1. Zn3CdMgTe5 (010) surface (space group Imm2, #44), 8.8 Å thin film: WC (remark: doubtful: it includes the strain energy of another functional's geometry) γ_surf 0.35 J m-2
2. U2Ni2In (space group P4/mbm), (100) surface, 3.7 Å film: PET-OMat-S (machine-learned potential) γ_surf 1.47 J m-2
3. PdMoHf4 (101) surface (space group P4/mmm, #123), 9.4 Å thin film: MACE-MPA-0 (machine-learned potential) γ_surf 2.02 J m-2
4. Sn2IrEu (001) surface (space group Cmcm, #63), 11.2 Å thin film: r2SCAN γ_surf 0.96 J m-2
5. PtSi (platinum monosilicide) (space group I4/mcm, #140), (110)-oriented surface, 11.6 Å thin film: HSE06 (remark: doubtful: it includes the strain energy of another functional's geometry) γ_surf 0.94 J m-2
6. TbH2O2Cl (010) surface (space group P21/m, #11), 5.4 Å thin film: MACE-MPA-0 (machine-learned potential) (remark: not the ground state) γ_surf 0.63 J m-2
7. La5Cu4Zn (space group P4/mmm), (110) surface, 5.1 Å film: r2SCAN γ_surf 0.82 J m-2
8. Al2NiPtTi2 (11-20) surface (space group P-6m2, #187), 6.5 Å thin film: r2SCAN+rVV10 γ_surf 2.27 J m-2
9. HgSnCs2Br6 (11-20) surface (space group R-3, #148), 12.0 Å thin film: r2SCAN+rVV10 (remark: doubtful: it includes the strain energy of another functional's geometry) γ_surf 0.18 J m-2
10. AlTiLaGe2 (100) surface (space group I-4m2, #119), 10.2 Å thin film: PBEsol γ_surf 1.54 J m-2
11. Sn4CuNiCa2 (010) surface (space group Amm2, #38), 8.7 Å thin film: r2SCAN+rVV10 γ_surf 0.90 J m-2
12. SrLi2Na2P2 (11-20) surface (space group R-3m, #166), 4.4 Å thin film: SevenNet-l3i5 (machine-learned potential) γ_surf 0.49 J m-2
13. AlInPAs (100) surface (space group Pmn21, #31), 4.1 Å thin film: PBEsol γ_surf 0.61 J m-2
14. Ti8N3O2 (space group C2/m), (110) surface, 5.0 Å film: MACE-MPA-0 (machine-learned potential) γ_surf 1.89 J m-2
15. SnNi2Zr2 (100) surface (space group P42/mnm, #136), 14.0 Å thin film: PBEsol γ_surf 2.08 J m-2
16. NbCo2Cu (space group Fm-3m), (110) surface, 10.2 Å film: PET-OMat-S (machine-learned potential) γ_surf 2.18 J m-2
17. In7Ir2Ca (100) surface (space group I4/mmm, #139), 9.1 Å thin film: optB88-vdW (remark: doubtful: it includes the strain energy of another functional's geometry) γ_surf 0.86 J m-2
18. IrYb (110) surface (space group Pm-3m, #221), 11.6 Å thin film: r2SCAN γ_surf 1.53 J m-2
19. SrSbO2Cl (100) surface (space group Cmcm, #63), 8.5 Å thin film: vdW-DF2 (remark: doubtful: it includes the strain energy of another functional's geometry) γ_surf 0.94 J m-2
20. Ag2Ca3F8 (001) surface (space group P2/m, #10), 9.6 Å thin film: PBEsol γ_surf 0.34 J m-2
21. Zn3Ni7 (110) surface (space group C2/m, #12), 10.3 Å thin film: r2SCAN (remark: doubtful) γ_surf 2.22 J m-2
22. Mg2SeTe (11-20) surface (space group R-3m, #166), 8.0 Å thin film: PBEsol+D4 γ_surf 0.76 J m-2
23. ZnRh2Y2 (100) surface (space group Immm, #71), 10.2 Å thin film: r2SCAN γ_surf 1.46 J m-2
24. Ni3Pt3Ir (0001) surface (space group R-3, #148), 8.6 Å thin film: r2SCAN γ_surf 1.78 J m-2